Simulation summary

| Crystal | Symmetry | Functional | Remark | ΔE_mix vs. P21/m PdTeI2 and P21/m PdTeBr2 [meV/atom] |
|---|---|---|---|---|
| Pd2Te2IBr3 | Pm | GAM | doubtful: it includes the strain energy of another functional's geometry | -1.876 |